Calculated properties

We ran r2SCAN meta-GGA on Na2O6OsTl3 (#12) and found that its nearest-neighbour Os–O distance is 1.88 Å, its nearest-neighbour Na–O distance is 2.37 Å and its nearest-neighbour Tl–O distance is 2.53 Å.
When Y6As2PS3 (C2/m) is calculated with r2SCAN meta-GGA, the nearest-neighbour Y–P distance is 2.78 Å, the nearest-neighbour Y–S distance is 2.82 Å and the nearest-neighbour Y–As distance is 2.83 Å.
We ran r2SCAN+rVV10 on Bi2Mg2Sr (#164) and found that its nearest-neighbour Mg–Bi distance is 2.93 Å and its nearest-neighbour Sr–Bi distance is 3.42 Å.
We ran r2SCAN+U on CrInO6W (#163) and found that its nearest-neighbour W–O distance is 1.92 Å, its nearest-neighbour Cr–O distance is 1.98 Å and its nearest-neighbour In–O distance is 2.18 Å.
When Ba5Cd2Sb4O2 (C2/m) is calculated with r2SCAN+rVV10, the nearest-neighbour Ba–O distance is 2.54 Å and the nearest-neighbour Cd–Sb distance is 2.82 Å.
We ran r2SCAN+rVV10 on K6GaBi3 (P21/m) and found that its nearest-neighbour Ga–Bi distance is 2.66 Å, its shortest K–K bond length is 3.50 Å, its nearest-neighbour K–Bi distance is 3.52 Å and its nearest-neighbour K–Ga distance is 3.61 Å.
When Sc2Y3 (#166) is calculated with r2SCAN meta-GGA, the nearest-neighbour Y–Sc distance is 3.45 Å.
When GeNi2Rh2Si (#99) is calculated with r2SCAN meta-GGA, the nearest-neighbour Ni–Si distance is 2.32 Å, the nearest-neighbour Rh–Si distance is 2.34 Å, the nearest-neighbour Ni–Ge distance is 2.38 Å and the nearest-neighbour Rh–Ge distance is 2.43 Å.